DFT results

When a defect pair of F at an interstitial site and the Si vacancy in 4H-SiC (4H polytype, charge -2, spin 1/2, on the quasi-cubic site of Si, about Cs symmetry, nucleus: Si with 4 C at 1.86 to 1.89 Å, 4.55 Å from the atom with the most spin, mean of 2 alike) is calculated with r²SCAN on HSE06 geometries (remark: rough, as it's sensitive to the k-mesh; the isotropic part lacks core polarization), the Si-29 contact hyperfine constant is -2.71 MHz and the ²⁹Si dipolar hyperfine coupling T (A∥ = a$_{iso}$ + 2T) is -1.70 MHz.

When a C atom (bonded to 3 H and Al; C-Al 1.96 Å; one of 2 alike) of intact adsorbed AlMe3 on amorphous SiO2 with 4.1 OH per nm² (coverage 0.69 per nm²) is calculated with PBEsol ΔSCF on r²SCAN+rVV10 geometries (remark: its lab check passed, but had no case like this; one small patch, and a learned potential made the glass; the surface is metastable, as it has a lower form; at best metastable, as a reacted form is lower), the C 1s XPS peak position on a binding-energy scale zeroed at the adsorbate-free surface's vacuum level and calibrated with one measured line is 288.17 eV.

When the solution-phase equilibrium [VOF$_{4}$(H$_{2}$O)]⁻ ⇄ [VOF$_{4}$(OH)]²⁻ + H⁺ (solvent: water) is calculated with PBE0-D3(BJ)/SMD//B3LYP-D4 with 12 explicit outer waters (remark: the same calculation in ωB97M-V/SMD missed its lab check; the method's mean absolute error on like measurements is 2.2 log units), the pKa (25 °C) is 6.9.

When C54 TiSi2(001) with 8.3 F atoms per nm², deposited at random and annealed (mean of 2 samples, 157 Å² surface cell, with a the shortest axis and c the longest) is calculated with r²SCAN + Boltzmann transport (remark: this method missed its lab check on pure metals; the bare face reconstructs in this cell), the diffuse scattering fraction 1 - p (0 for specular scattering) is 0.574, the resistivity increase due to surface scattering times film thickness, per surface, for thick films, averaged over the direction of current flow is 9.43 μΩ cm nm, the surface-scattering contribution to the resistivity–thickness product per surface, thick-film limit, current along [100] is 10.32 μΩ cm nm and the surface-scattering contribution to the resistivity–thickness product per surface, thick-film limit, current along [010] is 8.53 μΩ cm nm.

We ran r2SCAN on Sc$_{4}$NCl$_{6}$ (space group #55) (lattice parameters ordered b > a > c) and found that its unit-cell edge length a is 11.734 Å, its lattice constant b is 11.908 Å and its lattice parameter c is 3.493 Å.

When a defect pair of H at an interstitial site and a Mg-for-Al substitution in alpha-Al$_{2}$O$_{3}$ (charge -1, spin 1/2, about C3 symmetry, nucleus: O with 3 Al at 1.82 to 1.91 Å and 1 Mg at 1.99 Å, 2.1 Å from the atom with the most spin, mean of 3 alike) is calculated with r²SCAN on HSE06 geometries (remark: this charge is never the stable one; in a test radical the isotropic part was over 25% off the all-electron value), the isotropic part of the ¹⁷O hyperfine tensor is -35.1 MHz and the anisotropic ¹⁷O hyperfine coupling constant b (A∥ = a + 2b) is -8.55 MHz.

We ran ωB97M-V//ωB97X-D3(BJ) on NH$_{2}$⁻ formation from gaseous MoO$_{2}$(NH$_{2}$)$_{2}$ by electron-induced ion-pair dissociation, leaving MoO$_{2}$(NH$_{2}$)⁺ (remark: not checked against measurements) and found that its thermochemical threshold at 0 K is 11.66 eV.

We ran r2SCAN on interstitial H in a stack of monoclinic HfO2(001) between Ti3AlC(001) electrodes (8.5 Å from the electrode's outer plane at interface 1, in the monoclinic HfO2, 7.5×10¹³ per cm²) (remark: one site in one model; only one void was searched; not checked against measurements) and found that its defect formation energy at the electrode Fermi level, referenced to H$_{2}$ molecules is 0.48 eV.

When the aqueous cleavage of the Si-N bond of SiF3-NH2 (a cluster model of silicon nitride) by water (helped by H3PO4) (3 further explicit waters, etchant at 1 mol/L, associative path) is calculated with ωB97M-V/SMD//B3LYP-D4 (remark: this method missed its lab check; in ωB97M-V/SMD it lies below a neighboring minimum, so is no barrier from that side), the free energy of the second transition state (2 hydrogen transfers) with respect to the isolated reactants at 25 °C is 24.1 kJ mol⁻¹.

When CH$_{3}$CCHCCH* → CH$_{3}$CCHC* + CH* on Ni/Si-terminated NiSi(111) is calculated with harmonic transition-state theory on optB88-vdW//rev-vdW-DF2 (remark: the same calculation in rev-vdW-DF2 missed its lab check on barriers), the log₁₀ of the forward rate constant k$_{f}$ (s⁻¹) at 200 °C is -3.8, the log₁₀ of the forward rate constant k$_{f}$ (s⁻¹) at 300 °C is -0.8, the log₁₀ of the forward rate constant k$_{f}$ (s⁻¹) at 400 °C is 1.3 and the log10 of the reverse rate constant in s⁻¹ at 300 °C, per site at unit coverages is 1.1.

We ran optB88-vdW//rev-vdW-DF2 on MoO$_{2}$(ads) → MoO(ads) + O(ads) on the Mo(321) surface (remark: the same calculation in rev-vdW-DF2 missed its lab check) and found that its forward barrier E$_{a}$,fwd, referenced to the adsorbed reactant is 0.91 eV.

When the fragmentation of gaseous In(CF$_{3}$)$_{3}$ into In(CF$_{3}$)$_{2}$ and CF$_{3}$⁻ upon electron capture is calculated with B2GP-PLYP-D3(BJ)//ωB97X-D3(BJ) (remark: not checked against measurements), the thermochemical threshold at 0 K is 0.72 eV.